Calculated properties

Calculations on Cu<sub>4</sub>MgCa<sub>2</sub>Si<sub>3</sub> (space group P-4m2) with DFT-r2SCAN yield a ħω_p of 5.19 eV, an RMS Fermi velocity of 6.74 ×10⁵ m/s, a figure of merit ρ<sub>0λ</sub> of 13.1 ×10⁻¹⁶ Ω m², a smallest intraband plasma frequency of 5.14 eV, an ω<sub>p</sub>,max of 5.29 eV and a ρλ along the most favorable axis of 13.0 ×10⁻¹⁶ Ω m².

With DFT-r2SCAN, we obtain for Ga<sub>5</sub>Co<sub>6</sub>Hf (space group Cmmm) a ħω_p of 3.78 eV, an RMS Fermi velocity of 4.92 ×10⁵ m/s, a figure of merit ρ<sub>0λ</sub> of 17.5 ×10⁻¹⁶ Ω m², a smallest intraband plasma frequency of 2.13 eV, an ω<sub>p</sub>,max of 4.57 eV and a ρλ along the most favorable axis of 12.0 ×10⁻¹⁶ Ω m².

With DFT-r2SCAN, we obtain for Ni<sub>25</sub>Ge<sub>9</sub> (space group P-3) a ħω_p of 2.35 eV, an RMS Fermi velocity of 1.94 ×10⁵ m/s, a figure of merit ρ<sub>0λ</sub> of 18.8 ×10⁻¹⁶ Ω m², a smallest intraband plasma frequency of 2.11 eV, an ω<sub>p</sub>,max of 2.46 eV and a ρλ along the most favorable axis of 17.3 ×10⁻¹⁶ Ω m².

With DFT-r2SCAN, we obtain for CuMg<sub>3</sub>Y<sub>2</sub> (space group P6<sub>3</sub>/mmc) a ħω_p of 3.16 eV, an RMS Fermi velocity of 3.16 ×10⁵ m/s, a figure of merit ρ<sub>0λ</sub> of 16.4 ×10⁻¹⁶ Ω m², a smallest intraband plasma frequency of 2.79 eV, an ω<sub>p</sub>,max of 3.32 eV and a ρλ along the most favorable axis of 14.8 ×10⁻¹⁶ Ω m².